Computed values

r²SCAN+rVV10 predicts that Bi2SbS4Br (space group C2/m) has a bulk modulus of 50 GPa.
DFT-PBEsol predicts that an AsTa₃Te₃(12-31) slab (space group No. 176) has a vacuum work function of 4.32 eV.
DFT-r2SCAN gives Ag₂HgSe₂ (space group No. 14) an ε_∞ (r2SCAN) of 11.06.
DFT-r2SCAN gives KLiSe (space group No. 129) (no spin) a shear modulus of elasticity of 16.4 GPa and a tensile modulus of 40.8 GPa.
DFT-r2SCAN gives Ir₂LaMg₅ (space group No. 71) a bulk modulus of 68 GPa.
r²SCAN+rVV10 predicts that BiS₄Sc₆ (space group No. 63) has a crystal density of 4.70 g/cc, a formation energy ΔE_cp relative to the most competing phases of 18 meV atom⁻¹, a cohesive energy E_c of 5.39 eV per atom and a N(E_F) of 0.52 per eV per atom.
DFT-r2SCAN gives Bi₃Nb₁₂O₃₆V (space group No. 1) an atomic volume of 12.9 Å3/atom.
the study of doping limits (r²SCAN+rVV10, against HSE06's band edges) gives Bi3SbS6 (space group P21/m) a p-type pinning energy relative to the VBM of 0.55 eV.
r²SCAN+rVV10 gives AlCuHg₂Se₄ (space group No. 121) a crystal density of 6.73 g/cc, a formation energy ΔE_cp relative to the most competing phases of 21 meV atom⁻¹ and a cohesive energy E_c of 3.00 eV per atom.
band alignment in G0W0 (on r²SCAN's bands) predicts that an ordered Hg₀.₂₅Cd₀.₇₅Se(110) slab (space group No. 215) has an E_vac − E_VBM at the G0W0 level of 6.61 eV and a G0W0 electron affinity of 5.47 eV.
DFT-r2SCAN predicts that the (0001) surface of Hf3Co8Cu (space group R3m) has a ΔE_F* (r2SCAN) of -1.795 eV.
DFT-r2SCAN gives Al₄GdY (space group No. 216) a surface energy γ of the lowest-energy face in its most stable termination of 1.42 J/m².
DFT-r2SCAN gives a Gd₂O₁₅W₄(010) slab (space group No. 14) a H adsorption energy at an anion site of 0.28 eV.
DFT-r2SCAN predicts that NaInSb (space group C2/m) has a computed E_g (direct) of 0.42 eV.
DD-r²SCANH with spin-orbit coupling predicts that Cd₃Mg₁₂PbTe₁₆ (space group No. 217) has a computed bandgap energy of 2.60 eV.
band alignment in G0W0 (on r²SCAN's bands) predicts that a GeK₂MgTe₄(110) slab (space group No. 121) (remark: about 2.2 eV more on a face of like energy) has an E_vac − E_VBM at the G0W0 level of 4.33 eV and an E_vac − E_CBM (G0W0, most stable face) of 2.62 eV.
r²SCAN+rVV10 gives C₃KN₃O₄ (space group No. 15) a heat of formation of -0.55 eV per atom.
DFT-r2SCAN predicts that OSc₂ (space group No. 164) (no spin) has a crystal density of 3.76 g/cc, a cohesive energy E_c of 5.72 eV per atom and a N(E_F) of 0.891 per eV per atom.
r²SCAN+U gives a CrO₉P₃(11-20) slab (space group No. 188) a specific surface energy of 1.14 J/m².
When CdTe (F-43m) is measured, the bulk modulus is 42.1 GPa. DFT-r2SCAN predicts that zinc blende CdTe has a bulk modulus of 40 GPa.
r²SCAN+U predicts that MoO₄Sr₂ (space group No. 64) has a bulk modulus of 131 GPa.
Experimentally, GeHfSe (P4/nmm) has a density of 9.8 g/cm³ (tetragonal, X-ray density from lattice parameters). r²SCAN+rVV10 predicts that GeHfSe (space group No. 129) has a crystal density of 9.81 g/cc, a formation energy ΔE_cp relative to the most competing phases of -54 meV atom⁻¹, a cohesive energy E_c of 5.57 eV per atom and a N(E_F) of 0.11 per eV per atom.
r²SCAN+U predicts that the point defect V_Ni× in Mg₇NiO₈ (space group No. 123) has a change in net spin moment caused by a single vacancy of 0.00 μB.
DFT-r2SCAN predicts that the point defect Fᵢ in MoZn₇ (space group No. 225) (remark: with one Zn atom pushed out of its site) has a ΔV on adding one F atom of 15.6 Å^3.